First-principles data

At the HSE06 level, Pt_Al in a-Al2O3 (remark: this method missed its lab check; a learned potential made the glass; often inside a band) shows a standard deviation over sites of the vertical level above valence band (charge -2 to -3) of 0.35 eV.
At the r2SCAN+rVV10 level, amorphous aluminum phosphorus silicon oxide (P/(Al+P+Si) = 0.23, Si/(Al+P+Si) = 0.18) (remark: a learned potential made the glass) shows a harmonic heat capacity (500 K) of 0.983 J/(g K) and a harmonic heat capacity (600 K) of 1.04 J/(g K).
According to r2SCAN+rVV10, amorphous silicon calcium oxide (Si0.92Ca0.08O1.92) (remark: a learned potential made the glass) has a density of 2.38 g/cm³.
At the r2SCAN+rVV10 level, a-S-Sb-Ge (38 at.% Sb and 23 at.% Ge, balance S) (remark: a learned potential made the glass; this method failed its lab check; its conductivities tend to be low) shows a Allen-Feldman thermal conductivity (600 K) of 0.175 W/(m K).